MgPb3Sn2Se6 [P3m1]
functional: DFT-HSE06
energy of formation: -0.6 eV per atom

Ti6Ag3Au5 [Amm2]
functional: MACE-MPA-0 (machine-learned potential)
energy of formation: -0.3 eV per atom

CaMg4NbO6 [C2/m]
functional: SevenNet-0 (machine-learned potential)
energy of formation: -2.4 eV per atom

TaTiMoPt [I4/mmm]
functional: OFR2
remark: doubtful: it includes the strain energy of another functional's geometry
energy of formation: -0.5 eV per atom

Mn2AlSi [P4/mmm]
functional: PET-OMat-S (machine-learned potential)
energy of formation: -0.3 eV per atom

BaRh2In [R-3m]
functional: DFT-HSE06
remark: doubtful: it includes the strain energy of another functional's geometry
energy of formation: -0.5 eV per atom

BaMgO2 [P4/nmm]
functional: OFR2
energy of formation: -2.7 eV per atom

LiLaSn2 [Cmcm]
functional: SevenNet-l3i5 (machine-learned potential)
energy of formation: -0.6 eV per atom

Hf3Ti5Zn2 [Amm2]
functional: DFT-r2SCAN
energy of formation: -0.1 eV per atom

SnGe2SiC2 [P1]
functional: DFT-PBEsol
energy of formation: 0.5 eV per atom

ZnHgSe2 [Cm]
functional: DFT-r2SCAN
energy of formation: -0.5 eV per atom

In4S3Se3 [C2]
functional: DFT-r2SCAN
energy of formation: -0.7 eV per atom

Be3Zn3SiGe5As12 [C2]
functional: PET-MAD-S 1.6 (machine-learned potential)
energy of formation: -0.2 eV per atom

Au2Cu3 [Immm]
functional: DFT-HSE06
remark: doubtful: it includes the strain energy of another functional's geometry
energy of formation: 0.0 eV per atom

TaB2 [I41/amd]
functional: DFT-r2SCAN
energy of formation: -0.7 eV per atom
observed: TaB2 (P6/mmm): formation enthalpy = -51.7 kcal/mol (298 K)

Ga8SiGe3O4 [C2]
functional: DFT-r2SCAN
energy of formation: -0.6 eV per atom

Mg6ZnIn2 [P-62m]
functional: DFT-r2SCAN
energy of formation: -0.1 eV per atom

Y2O2BrI [P4mm]
functional: r²SCAN+D3(BJ)-ATM
energy of formation: -3.3 eV per atom

OsTlO3 [R-3]
functional: DFT-HSE06
remark: doubtful: it includes the strain energy of another functional's geometry
energy of formation: -0.7 eV per atom

VIr8 [I4/mmm]
functional: DFT-r2SCAN
energy of formation: -0.2 eV per atom

Ba2Sb2AsP3 [P1]
functional: DFT-PBEsol
energy of formation: -0.6 eV per atom

InTaOBr4 [C2]
functional: r²SCAN+rVV10
remark: doubtful: it includes the strain energy of another functional's geometry
energy of formation: -1.6 eV per atom

CaRu4Sn6 [I-42m]
functional: DFT-HSE06
remark: doubtful: it includes the strain energy of another functional's geometry
energy of formation: -0.3 eV per atom

SrCa5Zn6 [Cmmm]
functional: r²SCAN+SOC
remark: doubtful: it includes the strain energy of another functional's geometry
energy of formation: -0.2 eV per atom

CsAsH [C2/m]
functional: r²SCAN+D3(BJ)+SOC
remark: doubtful: it includes the strain energy of another functional's geometry
energy of formation: -0.4 eV per atom

TiIrP [P-62m]
functional: DFT-r2SCAN
energy of formation: -1.1 eV per atom

Lu4ZrTi3O14 [R-3m]
functional: MACE-MPA-0 (machine-learned potential)
energy of formation: -3.5 eV per atom

CaNi2O5 [Cmcm]
functional: DFT-r2SCAN
remark: not the ground state
energy of formation: -1.3 eV per atom

NbNiPt [Pmmn]
functional: DFT-HSE06
remark: doubtful: it includes the strain energy of another functional's geometry
energy of formation: -0.5 eV per atom

AgCuTl2Cl6 [I4/mmm]
functional: DFT-PBEsol
energy of formation: -0.7 eV per atom

Zr4GaSnC2 [P-6m2]
functional: PET-OMAD-S (machine-learned potential)
energy of formation: -0.9 eV per atom

Pb8Cd2TeS3Se6 [Pm]
functional: DFT-r2SCAN
remark: doubtful: it includes the strain energy of another functional's geometry
energy of formation: -0.6 eV per atom